DFT results

conversion of adsorbed CCHCH2CH(O)CHC and adsorbed oxygen into adsorbed CCHCH(O)CH2CC and adsorbed OH on W(110) | rev-vdW-DF2 | C-H bond length in the transition state (breaking bond): 1.50 angstrom | H–O distance in the transition state, forming bond: 1.22 angstrom | abs(ν_imag) at the TS, rigid slab: 1405 1/cm | Q_ads^TS (Bader, net): -3.53 e | zero-point energy correction to the forward activation energy: -0.12 eV
bare C54-TiSi2(001) versus amorphous SiO2 with 4.1 OH per nm², initial uptake of HfCl4 after the inhibitor 3-hexyne (100 Pa; a layer with a one-molecule gap in each cell wherever it stays), precursor at 10 Pa | transition-state theory on r2SCAN+rVV10 (no better than guessing on published processes) (remark: this method missed its lab check on sticking probabilities; first steps on ideal surfaces, not a film's selectivity; one patch of a glass that a learned potential made; the slab has a lower form; this approach missed its lab check on selectivity; uptake on TiSi2(001) may be too high) | log₁₀(r(TiSi2(001))/r(SiO2)), T = 150 °C: 0.0 | log₁₀(r(TiSi2(001))/r(SiO2)), T = 250 °C: 0.0 | log₁₀(r(TiSi2(001))/r(SiO2)), T = 350 °C: 0.0
gas-phase reaction Sn(hmds)2 + H2O → Sn(hmds)(OH) + SiMe3(NHSiMe3), hmds: bis(trimethylsilyl)amido | ωB97M-V//PBE0-D3(BJ) (remark: not checked against measurements) | ΔH_rxn at 298 K: -29.3 kJ/mol | reaction free energy at 298 K and 1 bar: -52 kJ/mol | reaction free energy at 500 K and 1 bar: -69 kJ/mol | reaction free energy at 700 K and 1 bar: -86 kJ/mol
Rh(111) with adsorbed F2 and no other surface species or termination layer, coverage 1.01 per nm², reacted: split into 2 × F (on Rh), 1 F-F bond opened | r2SCAN+rVV10 | Ec^nl contribution to E_ads: -0.18 eV
gaseous RuCl(OH), name: chloro(hydroxo)ruthenium | CCSD(T)//ωB97X-D3(BJ) (remark: not checked against measurements) | IE_v: 9.66 eV | adiabatic IE: 9.24 eV | vertical electron affinity (VEA): 1.99 eV | adiabatic electron affinity EA_ad: 2.11 eV | vertical detachment energy of the anion: 2.19 eV
otherwise H-covered Si(001)-2×1, band of the scissor of SiH2 bonded to Cl and Sn (one mode per cell) at the reacting site after the step SiH2Cl2(g) → SiH2Cl* + Cl* (at the two atoms of one dimer (bare Si and bare Sn)), 2.4 nm² cell | rev-vdW-DF2 (remark: the product may have lower forms) | harmonic wavenumber: 896 1/cm
reaction Co(CO)3(NO)(g) + 2 SiH3N(CH3)2(g) → CoSi2(s) + CH3NCH2(g) + HCN(g) + 4 CO(g) + 6 H2(g) + 1/2 N2(g) | ωB97M-V with measured sublimation enthalpies and rev-vdW-DF2's formation energy of the solid (remark: this method missed its lab check) | ΔrH(298 K): 0.27 eV
gallium nitride (GaN), complex of an As substitutional on N and a Ga monovacancy (As_N–V_Ga), spin state with total moment 0 μB for defect charge -1 and 1 μB for defect charge -2 | HSE (remark: the same atoms are lower as another defect; one charge is never the lowest (negative U); such values missed their lab check) | 0 K emission peak width (FWHM) for capture of a VBM hole by the -2 charge state: 0.36 eV
bare Ru(0001), F atom (bonded to 3 Ru of the surface) of reacted SF4 (split into F3S (on Ru) and F (on Ru)), coverage 0.99 per nm² | RPBE ΔSCF on r2SCAN+rVV10 geometries (remark: its lab check passed, but had no case like this; other products may be lower) | F 1s BE (vs. EF, one-point calibration to experiment): 683.12 eV
hydroxylated monoclinic HfO2(-111) at 2.3 terminal and 2.3 bridging OH per 100 Å², after adsorbing 3.1 HF per 100 Å², 1.31 nm^2 surface supercell | r2SCAN+rVV10 | q_O from Bader analysis before modification, averaged over surface O that will bond to 1 added H: -1.28 e | mean net atomic charge (Bader) after modification, surface O with 1 added H neighbours: -1.28 e | dbb(O–Hf), mean over intact back bonds, before modification, surface O bonded to 1 added H: 2.169 angstrom | mean d(O–Hf) of intact back bonds, post-modification, surface O with 1 added H: 2.282 angstrom
amorphous HfO2 between Ru(0001) electrodes, O atom (bonded to 3 Hf at 2.01 to 2.14 Å; 5.0 Å into the amorphous HfO2 from the electrode's outer plane) in a stack | PBEsol ΔSCF on r2SCAN geometries (remark: atoms' shifts narrowly missed their lab check; one small model of the interface; the stack has a lower, rebuilt form; the oxide's binding energies are probably too high) | O 1s BE (vs. EF, calibrated to one measured line): 530.49 eV
interstitial Cu in amorphous TiO2, defect charge +1, ensemble average over cells | PBEsol on r2SCAN geometries (remark: not checked against measurements; a learned potential made the glass) | migration energy barrier to a distance of 10 Å, referenced to the lowest site: 0.92 eV
amorphous oxide with a metal composition of In:Ga:Zn = 2:2:1, O atom (bonded to 1 In, 1 Ga and 1 Zn at 1.83 to 2.10 Å), defect-free quenched configuration #2 | LAK on r2SCAN geometries (remark: such values missed their lab check; a learned potential made the glass) | oxygen-17 quadrupolar coupling C_Q: 3.48 MHz
In-Zn-O in the amorphous phase (In:Zn at. ratio 1:3), O atom (bonded to 4 Zn; 3.35 Å from the defect) at an O vacancy holding one H (charge +1; as H on metal; the missing O was bonded to 1 In and 3 Zn; nearest metals Zn at 1.7 Å, In at 2.1 Å, Zn at 2.2 Å, Zn at 2.5 Å and Zn at 3.1 Å) | LAK on r2SCAN geometries (remark: such values missed their lab check; a learned potential made the glass) | oxygen-17 quadrupolar coupling C_Q: -2.16 MHz
amorphous oxide with a metal composition of In:Ga:Zn = 1:1:4, Zn atom (bonded to 4 O; 3.90 Å from the defect) at an O vacancy (charge 0; the missing O was bonded to 4 Zn; nearest metals Zn at 1.7 Å, Zn at 1.8 Å, Zn at 2.0 Å, Zn at 2.1 Å and Zn at 2.8 Å) | LAK on r2SCAN geometries (remark: such values missed their lab check; a learned potential made the glass; the sign means little, as η is near 1) | electric quadrupole interaction constant C_Q(⁶⁷Zn): 14.2 MHz
gas-phase electron-impact dissociative ionization CF3Br + e⁻ → F⁺ + CF2Br + 2e⁻ | r2SCAN-D4//ωB97X-D3(BJ) | thermochemical reaction threshold ΔE(0 K): 22.58 eV
aqueous-phase Si–H bond breaking induced by HF2⁻ in the SiH(GeH3)F–H cluster representing SiGe, associative attack at 1 molar etchant, with 3 more water molecules included explicitly | DLPNO-CCSD(T)/CBS//B3LYP-D4 plus ωB97M-V/SMD solvation (remark: this method missed its lab check; in ωB97M-V/SMD it lies below a neighboring minimum, so is no barrier from that side) | free energy of TS1 (Si–F formation with H transfer) relative to the isolated reactants at 25 °C: 29.2 kJ/mol
gaseous CuCl(C2Me2), name: (2-butyne)chlorocopper | ωB97M-V//ωB97X-D3(BJ) (remark: not checked against measurements; the double hybrid and the other functionals disagree) | IE_v: 8.95 eV | adiabatic IE: 8.89 eV
elementary step N2H4* → NH2NH* + H* on F-covered Ir(111) with 13.6 preadsorbed F atoms per nm², cell cross-section 1.03 nm^2 | optB88-vdW//rev-vdW-DF2 (remark: the same calculation in rev-vdW-DF2 missed its lab check on clean surfaces' barriers) | Ea from the adsorbed reactant: 2.40 eV | reverse activation barrier from the separately adsorbed products: 1.18 eV | ΔΔE_TS (covered − clean, each vs. gas phase): -1.19 eV
silylated SiO2 (α-cristobalite, (101) face) with 2.4 –OSi(CH₃)₃ and 2.4 residual OH per nm², C atom (in a molecule with no bond to the surface; bonded to 3 H and C) of intact adsorbed EtOH, adsorbate coverage of 0.61 per nm² | r2SCAN ΔSCF on r2SCAN+rVV10 geometries (remark: not checked against measurements; one of several forms of this termination) | core-level C 1s binding-energy shift (relative to C bonded to 3 H and C in gaseous EtOH): -0.90 eV | initial-state part of the C 1s shift (relative to C bonded to 3 H and C in gaseous EtOH): 0.08 eV | final-state (screening) part of the C 1s shift (relative to C bonded to 3 H and C in gaseous EtOH): -0.98 eV
Σ7 (41-50) twin boundary in WC-type MoP | LAK + Landauer transport (remark: the same calculation in r2SCAN missed its lab check on pure metals' clean boundaries) | specific resistance (resistance × area): 3.47 fΩ m² | mean reflection coefficient for electrons: 66.9 % | area-normalized Landauer conductance: 0.1929 ×10¹⁵ S/m²
gaseous Sn(NH2)4, name: tetraamidotin | CCSD(T)//ωB97X-D3(BJ) (remark: not checked against measurements) | IE_v: 9.22 eV | adiabatic IE: 8.48 eV | adiabatic electron affinity EA_ad: 0.04 eV | vertical detachment energy of the anion: 1.35 eV
interstitial Ni in a-SiCN:H with 39 at.% H, q = +2, midgap Fermi level, mean over the most stable site in each supercell | DD-PBE0 on r2SCAN geometries (remark: not checked against measurements; the glass is a bond-switching model; the glass settled further in some cells; this method may prefer other sites) | solution energy relative to a free Ni atom: -0.14 eV
lithium–copper neutral-atom pair in isolation, pair energy minus the sum of the isolated-atom energies, lowest state found | scalar-relativistic PBE0 (remark: not checked against measurements) | interatomic potential at 0.3 Å: 728.5 eV | interatomic potential at 0.35 Å: 493.3 eV | interatomic potential at 0.4 Å: 348.3 eV | interatomic potential at 0.45 Å: 254.5 eV | interatomic potential at 0.5 Å: 190.3 eV | interatomic potential at 0.6 Å: 109.9 eV